[WC] trigonal Al₂In (space group P3̄m1), -1% biaxial strain in the (0001) plane: lowest optical phonon at the zone centre (negative if imaginary) = 37.93 cm⁻¹